* HfWC [Pnma]: r2SCAN DOS within ~0.4 eV of EF 0.386 states/eV per atom
* MnFeTi4O8 [F-43m]: r2SCAN (remark: doubtful) DOS within ~0.4 eV of EF 0.494 states/eV per atom, spin polarisation in the vicinity of the Fermi level -84.95 %, maximum site-projected spin moment 4.332 μB
* Pt5Te4 [P21/c]: r2SCAN DOS within ~0.4 eV of EF 0.347 states/eV per atom
* Mo3ReS8 [P-6m2], under uniaxial strain of +2% in the [11-20] direction, other dimensions fixed: PBE+D3(BJ) DOS within ~0.4 eV of EF 0.266 states/eV per atom, strain energy per atom 3.510 meV/atom, σ (uniaxial, tension positive) 3.195 GPa
* Mo3SnTe8 [P-6m2]: r2SCAN+rVV10 DOS within ~0.4 eV of EF 0.209 states/eV per atom
* CoVO4 [Cmmm]: vdW-DF-C09 DOS within ~0.4 eV of EF 0.506 states/eV per atom
* BaPb3 [R-3m], +1% uniaxial strain along [0001]: LDA DOS within ~0.4 eV of EF 0.477 states/eV per atom, strain energy per atom 0.610 meV/atom, σ (uniaxial, tension positive) 0.652 GPa
* Hf2Zr3Ti2N7 [C2/m]: PBEsol DOS within ~0.4 eV of EF 0.366 states/eV per atom